Q: What does r2SCAN give for amorphous Ge27As12Sb10Te51 (remark: a learned potential made the glass)?
A: The static dielectric constant ε0 is 24.4.